Q: What does r²SCAN+rVV10 give for monoclinic Br₅Cs₆H (C2/m)?
A: The principal EFG component Vzz at the H site is 0.00 ×10²¹ V/m².

Task: estimate the r²SCAN result for Ca3(BO3)P (P63/mmc).
Answer: principal EFG component Vzz at the B site 2.86 ×10²¹ V/m², electric field gradient asymmetry η at the boron nucleus 0.00, absolute value of the nuclear quadrupole coupling constant of boron 2.80 MHz, highest zero-field quadrupole resonance frequency of the B nuclei 1.40 MHz, principal EFG component Vzz at the P site -3.00 ×10²¹ V/m² and electric field gradient asymmetry η at the phosphorus nucleus 0.00